DFT results

- TiCu3P2 (Pmn2_1, No. 31): r²SCAN+rVV10 mass density 6.31 g/cm³, E_coh 4.50 eV atom⁻¹, density of states at the Fermi level 0.478 per eV per atom
- Mn3F8 (Cmmm, No. 65): r²SCAN+U K0 97 GPa
- La3Mn2Os3O14 (C2, No. 5): r²SCAN+U maximum local magnetic moment 4.07 Bohr magnetons, magnetisation μ0M 0.00 T, energy advantage of parallel spin alignment over the best alternative arrangement -174 meV per magnetic atom
- Zr5FeAu2 (Pnma, No. 62): r2SCAN meta-GGA formation enthalpy -0.33 eV atom⁻¹
- YAu3O3 (P2_1/m, No. 11): r2SCAN meta-GGA mass density 11.67 g/cm³, decomposition energy (negative if stable) 84 meV per atom, E_coh 4.68 eV atom⁻¹, density of states at the Fermi level 0.11 per eV per atom
- La4Zn5P (P2/m): r2SCAN meta-GGA (remark: the magnetic order is undecided) maximum local magnetic moment 0.11 Bohr magnetons, magnetisation μ0M 0.04 T, absolute DOS spin polarization at EF 3 %
- CaVO2 (Fd-3m): r2SCAN meta-GGA formation enthalpy -2.71 eV atom⁻¹
- Mg2NbN3 (Cmc2_1, No. 36): DD-r²SCANH with spin-orbit coupling Eg^dir − Eg (DD-r2SCANH) 0.16 eV
- InGaSb4 (Pm, No. 6): r²SCAN+rVV10 formation enthalpy -0.08 eV atom⁻¹
- Ru34AlO2 (R-3m, No. 166): r2SCAN meta-GGA average volume per atom 13.1 Å³ per atom
- FeRe3O12 (P63/m): r²SCAN+U formation enthalpy -1.77 eV atom⁻¹
- Pb3InSe3Br (Pm-3m, No. 221), (110) facet: r²SCAN+rVV10 surface energy σ 0.28 J/m^2
- Cs6Pb3SnTe (P6_3mc, No. 186), start: r²SCAN: G0W0@r²SCAN minimum direct band gap Eg (G0W0 on r2SCAN) 1.74 eV, smallest vertical gap minus band gap by single-shot GW on r2SCAN orbitals 0.00 eV
- WRe3C2 (P-6m2, No. 187), (10-10) facet: r2SCAN meta-GGA surface energy σ 3.63 J/m^2
- antifluorite Rb2Te: r²SCAN+rVV10 elastic shear modulus 5 GPa, Young's modulus (Y) 14 GPa
- Th3Mn3Fe8B4 (P6/mmm, No. 191): r2SCAN meta-GGA mass density 9.33 g/cm³, decomposition energy (negative if stable) 35 meV per atom, E_coh 5.13 eV atom⁻¹, density of states at the Fermi level 0.47 per eV per atom